First-principles data

At the B2GP-PLYP-D3(BJ)//ωB97X-D3(BJ) level, the gas-phase DEA pathway of AlBr$_{3}$(C$_{2}$H$_{4}$) with AlBr$_{3}$⁻ as the ionic fragment and C$_{2}$H$_{4}$ as the neutral fragment (remark: not checked against measurements) shows a thermochemical threshold at 0 K of -0.99 eV.
According to HSE06//r²SCAN+rVV10, HF-covered AlN(10$\bar{1}$0) (9.7 HF/nm², initially bare) (0.93 nm² cell) (remark: a rebuilt layer, which a real surface needn't reach) has an E$_{VBM}$ − E$_{vac}$ for the upper half of the slab of -7.47 eV and a lowest unoccupied eigenvalue of the upper half of the slab, aligned to the vacuum level of -1.91 eV.
According to rev-vdW-DF2, dissociation of adsorbed Ti(CH$_{3}$)Cl$_{2}$ into Ti(CH$_{3}$)Cl* and Cl* on Si-terminated C54 TiSi$_{2}$(111) (remark: this method puts whole depositions too far uphill; a pose that displaces a surface atom is lower) has a reaction energy with each species adsorbed separately of 0.08 eV.
According to transition-state theory on optB88-vdW//r²SCAN+rVV10, the reaction O-[C4H12NSi]* + Ru(EtCp)(dmpd) → O-Ru(EtCp)* + [C4H12NSi]dmpd (Ru(EtCp)(dmpd) = (2,4-dimethylpentadienyl)(ethylcyclopentadienyl)ruthenium) at a full inhibitor layer of bis(dimethylamino)dimethylsilane (bound by SiMe2(NMe2)2 + H* → SiC4H12N* + C2H7N; 0.7 per nm²) on methylated amorphous SiO2 (a model of SiOCH), with 2.8 Si-CH3 and 1.4 OH per nm² (1.45 nm² cell, gas at 10 Pa) (remark: not checked against measurements; a higher saddle may lie on the way; one patch of a glass that a learned potential made; the slab may have a lower form; with estimated vibrations) has a log10 of the net turnover frequency in s⁻¹ at 150 °C, neglecting competing reactions of -28.8, a log10 of the net turnover frequency in s⁻¹ at 250 °C, neglecting competing reactions of -23.6 and a log10 of the net turnover frequency in s⁻¹ at 350 °C, neglecting competing reactions of -20.0.
At the DFT-r2SCAN level, the vacancy-mediated W self-diffusion jump in WSi$_{2}$ (I4/mmm, tetragonal) (3.21 Å jump with fractional vector 0, -1, 0) (remark: not checked against measurements) shows a migration energy E$_{m}$ of 7.16 eV.
At the r²SCAN-D4//ωB97X-D3(BJ) level, gaseous ZrH4 (name: zirconium tetrahydride) (remark: not checked against measurements) shows a vertical ionization energy of 10.56 eV, an adiabatic ionization potential with rearrangement of the cation of 8.18 eV, an E(neutral) − E(anion) with both at the neutral equilibrium geometry of 0.67 eV, an EA_adiab of 0.97 eV and a vertical detachment energy of the anion of 1.14 eV.
According to DD-r²SCAN, Co at the Ga position in α-GaN (net spin 4 μB at charge 0 and 3 μB at charge -1) has a (0/-1) defect level above the top of the valence band of 1.68 eV and a (0/-1) defect level below the bottom of the conduction band of 2.01 eV.
At the DFT (LDA) level, GaN (wurtzite), Sc content 16.7% of all cation sites, adjacent basal planes filled in turn by Sc (stress-free, Ga40Sc8N48 cell) shows an a-axis length of 3.200 Å and a c-axis length of 5.192 Å.
According to ωB97X-D3(BJ), gaseous Ni(C2Me2)(CO)3⁻ (doublet, in loosely held pieces, anion of: (2-butyne)tricarbonylnickel) has a q$_{Hirshfeld}$(Ni) of -0.19 e and an unpaired spin population on nickel from Hirshfeld analysis of 0.09.
According to r²SCAN on HSE06 geometries, Nb at an interstitial site in diamond cubic Si (Fd$\bar{3}$m, cubic) (charge +1, spin 1, about C3v symmetry, nucleus: Si with 4 Si at 2.34 to 2.46 Å and 1 Nb at 2.81 Å, 2.81 Å from the atom with the most spin, mean of 3 alike) (remark: sensitive to the k-mesh) has a spin-up minus spin-down electron count in the atom's Voronoi cell of 0.055 electrons.
At the r²SCAN ΔSCF on r²SCAN+rVV10 geometries level, a surface O atom (bonded to 2 Hf, and to C of the adsorbate; 0.6 Å below the adsorbate-free surface's top heavy atom) beside intact adsorbed CoCp(CO)2 on HfO$_{2}$($\bar{1}$11) (monoclinic, hydroxylated, 2.3 terminal OH nm⁻² + 2.3 bridging OH nm⁻²) (coverage 0.76 per nm²) (remark: its lab check passed, but had no case like this; a bond of the surface opens; less sure, as electrons probably drifted into a level that the hole pulls down) shows an O 1s BE (vs. E$_{vac}$ of the adsorbate-free surface, one-point calibration to experiment) of 536.68 eV, an O 1s binding energy shift relative to the substrate peak of 1.48 eV and a screening component of the substrate-referenced oxygen 1s binding-energy shift of 0.37 eV.
At the RPBE at r²SCAN's lattice level, an O interstitial paired with Si at the Ga position in InGaZnO$_{4}$ (P2/m, monoclinic) (Ga and Zn ordered in rows, charge +1, C1 but nearly Cs symmetry, local vibrational mode: the 3rd highest of 4) (remark: its lab check passed, but had no case like this) shows a ν$_{harm}$ of 787 cm⁻¹.
According to DD-RSH-CAM, Mn at an interstitial site in rock-salt MgO (remark: a lower state may be missing; this method missed its lab check) has a minimum stable charge state of 0.00 e.
At the DFT-HSE06 level, HfOsSi (Ima2, orthorhombic) (r2SCAN structure, axes c < a < b) shows an a-axis ρ₀λ figure of merit in the constant-mean-free-path approximation of 19.6 ×10⁻¹⁶ Ω m², a ρλ along the b axis at constant λ of 73.9 ×10⁻¹⁶ Ω m², a resistivity–mean free path product for transport along c, constant-λ approximation of 57.8 ×10⁻¹⁶ Ω m² and a ratio λ/⟨σ⟩ of mean free path to direction-averaged conductivity (constant λ) of 36.6 ×10⁻¹⁶ Ω m².
At the DFT-r2SCAN level, an O atom (bonded to 2 In and 1 Zn at 1.92 to 2.15 Å) in amorphous indium gallium zinc oxide with an atomic ratio of In:Ga:Zn = 3:1:1 (defect-free, quenched sample 1) (remark: such values missed their lab check; a learned potential made the glass) shows a C_Q (e²qQ/h) of ¹⁷O of 4.93 MHz and an electric-field-gradient (EFG) asymmetry η of 0.69.
According to r²SCAN+rVV10, the reaction Si-C + H2 → Si-H + H-C of one molecule with one Si-C bond in Si$_{40}$C$_{44}$H$_{60}$ model of a-SiC:H at 42 at% H (at one 1.94 Å bond picked for a low transition state, with the attacked Si bonded to 3 C and 1 Si, and the leaving C to 1 H and 3 Si at angles of 105°, 111° and 112° to the bond) (remark: this method missed its lab check on reaction energies; the glass is a bond-switching model) has a reaction energy ΔE referenced to the isolated molecule and the bare glass, negative if favorable of -0.17 eV.